## triclinic GaAlAs2O8 in P-1
r2SCAN+rVV10 results
magnetic moment per atom: 0.00 μ_B/atom